Computed values

diffusion of the pair of substitutional P and a vacancy on Si sites along the (110) twin boundary in MnP-type NiSi; RPBE (remark: not checked against measurements); defect segregation energy, E_seg, from the NiSi bulk to the boundary (negative for attraction): -0.66 eV